Calculated properties

Task: estimate the HSE06 hybrid DFT result for O substituting for N (site 2 of 5) in Ga2Al4N5As (space group Cm) (1 in 10).
Answer: N(E) within ~0.4 eV of E$_{F}$ 0.085 states/eV per atom

Task: estimate the r2SCAN+SOC result for Ag substituting for W in MnP-type WP (space group Pnma) (1 in 16).
Answer: N(E) within ~0.4 eV of E$_{F}$ 0.440 states/eV per atom

Q: What does PBEsol+D3(BJ) give for ordered Ba$_{0.5}$Ca$_{0.5}$Mg$_{0.5}$Zn$_{0.5}$ (space group F$\bar{4}$3m)?
A: The N(E) within ~0.4 eV of E$_{F}$ is 0.865 states/eV per atom.

Q: What does HISS give for Pt substituting for Pd (site 3 of 4) in TiPd9Al2 (space group P4/mmm) (1 in 36)?
A: The N(E) within ~0.4 eV of E$_{F}$ is 0.384 states/eV per atom.

Q: What does HSE06 hybrid DFT give for substitutional Cu on the Pt site (Cu$_{Pt}$) in PtPd$_{6}$Ag (space group P4/mmm) (1 out of 4)?
A: The N(E) within ~0.4 eV of E$_{F}$ is 0.963 states/eV per atom.

Q: What does HISS give for TaPt$_{4}$Zn$_{3}$ (space group P4/mmm)?
A: The N(E) within ~0.4 eV of E$_{F}$ is 0.242 states/eV per atom.

Task: estimate the HSE06 hybrid DFT result for Au$_{3}$Ag$_{7}$Zn (space group P3) (remark: doubtful).
Answer: N(E) within ~0.4 eV of E$_{F}$ 0.205 states/eV per atom

Q: What does r2SCAN+D4 give for a neutral Ag vacancy defect (v$_{Ag}$) (next to 9 Ag, 2 Ca and 1 Zn) in CaAg$_{11}$Zn (space group P$\bar{1}$) (periodic cell with 26 atoms)?
A: The N(E) within ~0.4 eV of E$_{F}$ is 0.302 states/eV per atom.

Q: What does rMS-RPBEl give for Ni2Si3 (space group P63/mmc)?
A: The N(E) within ~0.4 eV of E$_{F}$ is 0.276 states/eV per atom.

Task: estimate the HSE06 hybrid DFT result for Sr substituting for Ba in BaZnGa (space group P63/mmc) (1 in 8).
Answer: N(E) within ~0.4 eV of E$_{F}$ 0.710 states/eV per atom

Q: What does HSE06 hybrid DFT give for a neutral Hf vacancy defect (v$_{Hf}$) in HfSe (space group P6$_{3}$/mmc) (periodic cell with 36 atoms)?
A: The N(E) within ~0.4 eV of E$_{F}$ is 0.280 states/eV per atom.

Q: What does DFT (PBEsol) give for substitutional Ge on the Si site (Ge$_{Si}$) in Sc$_{3}$MnAl$_{3}$Si$_{2}$ (space group P31m) (1 out of 6) (remark: not the ground state)?
A: The N(E) within ~0.4 eV of E$_{F}$ is 0.528 states/eV per atom, the spin polarization around the Fermi energy is -45.83 %, the M$_{tot}$ per cell is 4.001 μ_B and the maximum local spin moment is 1.606 μ_B.

Q: What does HSE06 hybrid DFT give for substitutional Ag on the Rh site (Ag$_{Rh}$) in TiRh$_{2}$Al$_{8}$ (space group Immm) (1 out of 6)?
A: The N(E) within ~0.4 eV of E$_{F}$ is 0.213 states/eV per atom.

Task: estimate the DFT (PBEsol) result for Re substituting for Co in V3Co (space group Pm-3n) (1 in 8).
Answer: N(E) within ~0.4 eV of E$_{F}$ 0.979 states/eV per atom

Task: estimate the r2SCAN+SOC result for substitutional W on the Nb site (W$_{Nb}$) in Nb$_{4}$BSi (space group P4/mcc) (1 out of 16) (remark: doubtful: the cells may differ in a second way, such as a distortion that only some of them made, so their differences needn't come from the stated change).
Answer: N(E) within ~0.4 eV of E$_{F}$ 0.460 states/eV per atom

Q: What does HISS give for ScNbGe (space group I4/mmm)?
A: The N(E) within ~0.4 eV of E$_{F}$ is 0.596 states/eV per atom.